Compound & Symmetry & Case & Theory & Isotropic ¹⁴N hyperfine coupling a [MHz] & Axial ¹⁴N hyperfine coupling b (A∥ = a + 2b) [MHz] & Quadrupole coupling eQVzz/h of ¹⁴N [MHz] & Net spin on the atom (in its Voronoi cell) [electrons] \\
\hline
wurtzite AlN & P63mc & Li on Al's site next to S on N's site, charge +1, spin 1, about Cs symmetry, nucleus: N with 4 Al at 1.88 to 1.90 Å, 2.91 Å from the atom with the most spin, mean of 2 alike & PBEsol on HSE06 geometries & 0.98 & 1.63 & 0.23 & 0.060 \\